{"compound": "Cu2Co", "system": "film with its surfaces parallel to the (0001) planes, about 13 Å thick ({111} on the underlying cubic axes)", "method": "DFT (LDA)", "magnetization M [μ_B/atom]": 0.52}
{"compound": "NiCo3Si8", "space_group": "Cmmm", "system": "Au_Co center (site 1 of 2), 1 in 6", "method": "DFT (PBEsol)", "unit-cell edge length a [Å]": 7.614, "b [Å]": 10.82, "lattice parameter c [Å]": 3.811, "⟨dNN⟩ (dopant site, 8-fold coordination) [Å]": 2.488, "lattice volume change on a per-atom basis [%]": 4.172}
{"compound": "PtHfS2Se2", "space_group": "Pm", "system": "two-dimensional (2D) nanosheet, 1 layer", "method": "HSE06@PBE", "theoretical bandgap [eV]": 1.24}
{"compound": "GeSb2Se4", "space_group": "R3m", "system": "neutral O interstitial, 28-atom cell, from the pure elements", "method": "rev-vdW-DF2", "E_f [eV]": -0.72}
{"compound": "vacancy-ordered double perovskite PbCs2Cl6", "system": "(111)-oriented surface, 6.3 Å film", "method": "RPBE+D3(BJ)", "E_vac − E_CBM [eV]": 5.21}
{"compound": "ZnSnTe3", "space_group": "R3m", "system": "(11-20) surface, 8.4 Å film", "method": "DFT (PBEsol)", "VBM depth below vacuum [eV]": 4.55}
{"compound": "AlGa3P2Sb2", "space_group": "Cm", "system": "Se_Sb center (next to 2 Al and 2 Ga), 1 in 8", "method": "DFT (r2SCAN)", "theoretical maximum bandgap in the neighbourhood of the Fermi energy [eV]": 0.347, "theoretical E_LUMO − E_HOMO [eV]": 0.000}
{"compound": "Ga5P2As3", "space_group": "Cm", "system": "neutral Ga-on-P antisite, 30-atom cell, from the pure elements", "method": "DFT (PBEsol)", "remark": "doubtful: it relaxed to a cell whose proportions differ from the given one's by over 8%", "E_f [eV]": 2.12}